Simulation summary

We ran r²SCAN on interstitial O in Fe7Ni2 in P-3m1 and found that its volume that one added O atom takes up is 10.7 Å³ and its change of the cell's net moment with one O atom added is 0.34 μB.
When the O self-interstitial (O$_{i}$) in Nb$_{4}$O$_{5}$ in P4$_{2}$/nmc, No. 137 is calculated with r²SCAN, the volume that one added O atom takes up is 9.1 Å³ and the change of the cell's net moment with one O atom added is 0.70 μB.
We ran r²SCAN on interstitial O in Co14Ni in P42/mnm and found that its volume that one added O atom takes up is 10.3 Å³ and its change of the cell's net moment with one O atom added is 0.34 μB.
We ran r²SCAN on an O interstitial (O$_{i}$) in Pt$_{4}$Sr$_{2}$Si$_{2}$As in I$\bar{4}$m2, No. 119 and found that its volume that one added O atom takes up is 18.3 Å³ and its change of the cell's net moment with one O atom added is 0.00 μB.